DFT results

Formula; Space group; Case; expt.; Theory; Remark; Result
Zn2MgO3 (11-20) surface; #156; 8.0 Å film; -; GGA-PBE; doubtful: it includes the strain energy of another functional's geometry; surface energy 1.15 J/m2
Al2Fe2Co; C2/m; -; -; GGA-PBE; -; net moment 1.13 μB/atom
Rb2Se3; #36; -; -; PBE+D3; doubtful: it includes the strain energy of another functional's geometry; energy of formation -0.98 eV/atom
willemite-II silicon nitride; -; Bi_Si, 1 in 12; -; r²SCAN; -; "net spin moment of the cell 0.999 μB; largest spin moment on one atom 0.154 μB"
CoRuSi2 (110) surface; #123; 4.1 Å film; -; MACE-MPA-0 (machine-learned potential); -; surface energy 1.41 J/m2
ordered W0.5Mo0.5Te2; -; atomically thin sheet; -; GGA-PBEsol; -; "lattice constant a 3.422 Å; lattice constant b 6.262 Å; mean distance to the nearest neighbour 2.724 Å; height between the outermost atoms 4.139 Å; mean distance from Te to its 3 nearest neighbours 2.747 Å"
CrCsS2 (11-20) surface; #166; 3.7 Å film; -; r²SCAN; -; theoretical band gap 0.00 eV
wurtzite AlSb; P63mc; (11-20) surface, 10.9 Å film; AlSb (F-43m): electron affinity 3.64 eV; GGA-PBEsol; -; electron affinity 3.94 eV
ordered Hf0.5Ti0.5C; #59; Mn_Ti, 1 in 8; -; GGA-PBEsol; doubtful: it includes the strain energy of another functional's geometry; substitution energy 3.58 eV
Bi2Sb2SeTe5 (010) surface; #8; 8.6 Å film; -; GGA-PBEsol; -; ionization energy 4.81 eV
Zn3Mg5S6SeTe; #8; -; -; SevenNet-l3i5+D3(BJ) (machine-learned potential); -; "shear modulus (Hill average) 17.00 GPa; Young's modulus (Hill average) 46.54 GPa; highest zone-centre vibration of the computed cell 383.5 cm⁻¹; energy of mixing from Zn8S6SeTe and Mg8S6SeTe in the Cm structure 8.196 meV/atom; Poisson's ratio (Hill average) 0.369; longitudinal speed of sound in a polycrystal 5.000 km/s"
delta-TiH2; Fm-3m; -; formation enthalpy -144 kJ/mol (cubic, 298 K); PET-MAD-S 1.6 (machine-learned potential); -; energy of formation -0.52 eV/atom